DFT results

Formula & Space group & Theory & Result \\
\hline
Na2Bi(CO3)(PO4) & P2_1/m, #11 & r²SCAN & m_e* along a 0.40 m_0; electron effective mass m_e* along the b direction 1.8 m_0 \\
NaY(BH4)4 & C222_1, #20 & r²SCAN & m_e* along a 1.4 m_0; electron effective mass m_e* along the b direction 1.4 m_0; effective mass of electrons along the crystallographic c axis 3.2 m_0 \\
LiPaPd2As2 & P-3m1, #164 & r²SCAN & conduction-band effective mass parallel to the ab plane 6.6 m_0; effective mass of electrons along the crystallographic c axis 0.79 m_0 \\
AgSbSeS & R3m & r²SCAN+rVV10 & conduction-band effective mass parallel to the ab plane 1.1 m_0; effective mass of electrons along the crystallographic c axis 3.8 m_0 \\
PaNI & R-3m & r²SCAN+rVV10 & conduction-band effective mass parallel to the ab plane 3.7 m_0; effective mass of electrons along the crystallographic c axis 22 m_0 \\
C16H12N4O2S & P-1, #2 & r²SCAN+rVV10 & m_e* at 15° from [01−1] 2.2 m_0; m_e* at 10° from [011] 2.7 m_0 \\
Ga2Te2Se & Cc, #9 & r²SCAN+rVV10 & electron effective mass in a direction tilted 4 degrees from the perpendicular to the ab plane 0.15 m_0; electron effective mass m_e* along the b direction 0.21 m_0; electron effective mass in a direction tilted 4 degrees from the a axis 0.26 m_0 \\
InTiIrO6 & P42nm & r²SCAN & conduction-band effective mass parallel to the ab plane 2.2 m_0; effective mass of electrons along the crystallographic c axis 3.2 m_0 \\
Rb3Li2HgF9 & P-3m1, #164 & r²SCAN & conduction-band effective mass parallel to the ab plane 3.8 m_0; effective mass of electrons along the crystallographic c axis 6.1 m_0 \\
Na2PbMnCl6 & R3, #146 & r²SCAN+U+rVV10 & conduction-band effective mass parallel to the ab plane 2.5 m_0; effective mass of electrons along the crystallographic c axis 4.4 m_0 \\
SrAgTeI & R-3m, #166 & r²SCAN+rVV10 & conduction-band effective mass parallel to the ab plane 0.24 m_0; effective mass of electrons along the crystallographic c axis 0.79 m_0 \\
La2HgI6 & P-31m, #162 & r²SCAN+rVV10 & conduction-band effective mass parallel to the ab plane 7.5 m_0; effective mass of electrons along the crystallographic c axis 11 m_0 \\
Na5VO5 & Pbcm, #57 & r²SCAN & effective mass of electrons along the crystallographic c axis 9.1 m_0; m_e* along a 10 m_0; electron effective mass m_e* along the b direction 26 m_0 \\
C6Br2F4 & P21/c & r²SCAN+rVV10 & m_e* at 2° from [10−1] 0.54 m_0; electron effective mass m_e* along the b direction 0.63 m_0; m_e* at 12° from [101] 1.1 m_0 \\
Yb3O4Br & Cmcm, #63 & r²SCAN & m_e* along a 5.7 m_0; effective mass of electrons along the crystallographic c axis 21 m_0 \\
Rb2U3OsO12 & C2/m, #12 & r²SCAN & m_e* along a 9.5 m_0; electron effective mass m_e* along the b direction 13 m_0 \\